DFT results

Task: estimate the CCSD(T)//ωB97X-D3(BJ) result for the gas-phase dissociative ionization e⁻ + SiH3(OEt) → SiH3⁺ + OEt + 2 e⁻ (remark: not checked against measurements; a structure keeps a stray imaginary mode).
Answer: E_th (thermochemical, 0 K) 12.83 eV

Task: estimate the PBE0-D3(BJ)//ωB97X-D3(BJ) result for e + Ta(GeH₃)Cl₄ → GeH₃ + TaCl₄+ + 2e (dissociative ionization, gas phase) (remark: not checked against measurements).
Answer: E_th (thermochemical, 0 K) 8.95 eV

Q: What does r2SCAN-D4//ωB97X-D3(BJ) give for the gas-phase dissociative electron attachment e⁻ + Si(NMe2)(OMe) → Si(OMe) + NMe2⁻ (remark: not checked against measurements)?
A: The E_th (thermochemical, 0 K) is 3.33 eV.

Q: What does CCSD(T)//ωB97X-D3(BJ) give for the gas-phase dissociative ionization e⁻ + InH(NH2) → In(NH2) + H⁺ + 2 e⁻ (remark: not checked against measurements)?
A: The E_th (thermochemical, 0 K) is 14.61 eV.

Q: What does B2GP-PLYP-D3(BJ)//ωB97X-D3(BJ) give for the gas-phase ion-pair formation e⁻ + Al(CF3) → Al⁺ + CF3⁻ + e⁻ (remark: not checked against measurements)?
A: The E_th (thermochemical, 0 K) is 7.23 eV.

Task: estimate the ωB97M-V//ωB97X-D3(BJ) result for the gas-phase dissociative ionization e⁻ + SiMe3(CH2Ph) → SiMe3 + CH2Ph⁺ + 2 e⁻ (remark: not checked against measurements).
Answer: E_th (thermochemical, 0 K) 10.71 eV

Task: estimate the CCSD(T)//ωB97X-D3(BJ) result for the polar dissociation of an isolated Sb(SiH₃)₂ molecule to Sb(SiH₃)⁻ and SiH₃⁺ by electron impact (remark: not checked against measurements).
Answer: E_th (thermochemical, 0 K) 8.73 eV

Task: estimate the ωB97M-V//ωB97X-D3(BJ) result for the gas-phase dissociative electron attachment e⁻ + SeO2(OH)2 → SeO2(OH) + OH⁻ (remark: not checked against measurements).
Answer: E_th (thermochemical, 0 K) 1.09 eV